Compound, Space group, Case, Functional, Remark, Result
cubic IrPd3, #221, -, r2SCAN, -, longitudinal speed of sound in a polycrystal 4.946 km/s; transverse speed of sound in a polycrystal 2.508 km/s; elastic Debye temperature 341.5 K
orthorhombic Cu2SnSe2Te, #36, at 0.5 GPa, HSE06, -, calculated band gap 0.48 eV
hexagonal LiLaPd, #189, -, PET-OMat-S (machine-learned potential), without LO-TO splitting, highest zone-center phonon frequency 345 cm-1
Mg2HfBiO6, R3, -, rMS-RPBEl, -, volume 12.3 Å³/atom
orthorhombic CdSnSeTe, #38, -, r2SCAN+rVV10, -, formation energy -0.29 eV/atom
trigonal W3Se2Te4, #156, -, rev-vdW-DF2, -, volume 24.5 Å³/atom
ZrSnSSe3, -, sheet, PET-OMat-S (machine-learned potential), -, formation energy -0.84 eV/atom
trigonal NaCu2LaAs2, #164, -, PET-OMAD-S (machine-learned potential), -, bulk modulus 48 GPa
tetragonal ZrO2, #137, +2.25% shear strain between [100] and [001], vdW-DF, -, energy relative to the unstrained cell 0.210 meV/atom; shear stress 0.238 GPa
tetragonal BaCuSeF, #129, -, PBEsol, -, volume 19.6 Å³/atom
orthorhombic OsIn2, #70, -, HSE06, -, calculated band gap 0.51 eV
trigonal LaGaN2, #152, -1.2% uniaxial strain along [0001], HSE06, -, volume 15.0 Å³/atom
monoclinic Hf2CN, #12, -, N12, -, density of states within about 0.2 eV of the Fermi level 0.221 states/eV per atom
BaRh3Zn2, P6/mmm, -2.4% biaxial strain in the (0001) plane, r2SCAN+SOC, -, volume 17.5 Å³/atom
monoclinic C14H8Se2, #14, at 3 GPa, GW (G0W0@PBE), -, calculated band gap 3.71 eV
cubic Mg4Ir3RhPt4Zn4, #215, -, MACE-MPA-0 (machine-learned potential), -, bulk modulus 158 GPa